Computed values

compound & space group & case & theory & remark & result \\
\hline
GaN & P6_3mc & (10-10) cleavage through a layer of interstitial H, wurtzite phase, H areal density 12.09 nm⁻², i.e. 2 per in-plane primitive cell, no net charge, cleavage between atomic layers separated by 1.84 Å, mixed Ga/N termination on each side & r²SCAN & not checked against measurements; the guests shear the closed cell, which makes the changes in the works too low; the guests' form in the crystal is probably only metastable & peak traction (in rigid separation) 10.9 GPa; relative change in the peak traction (from the pure crystal's) -70.8 % \\
LiNbO3 & R3c & cleavage on the (10-11) plane, LiNbO3-type structure, a corrugated cut whose sides interlock by 0.60 Å, with O outermost on both sides & r2SCAN+rVV10 on r2SCAN geometries & not checked against measurements; this cut was chosen for its relaxed work, and a flat one may break fewer bonds & peak traction (in rigid separation, estimated at r2SCAN's peak opening) 28.5 GPa \\